Simulation summary

FePd5 (Cmmm), (110) surface, ending in Pd over Pd and Pd by r²SCAN → vacuum work function 4.75 eV
(102) tetragonal Bi2Cu2O2TeS surface (P4mm, #99), O-terminated, with Cu and Te beneath by r²SCAN → vacuum work function 3.93 eV
(001) orthorhombic ScAlGe surface (Cmcm, #63), ScGe-terminated, with Al beneath by r²SCAN → vacuum work function 4.09 eV
(001) orthorhombic Mn2Ni3Pt3 surface (Pmmm, #47), MnPt-terminated, with 2 Ni beneath by r²SCAN → vacuum work function 4.86 eV